lithium zinc antimonide (LiZnSb) (F4̄3m)
functional: DFT-r2SCAN
cell volume per atom: 20.4 Å³ per atom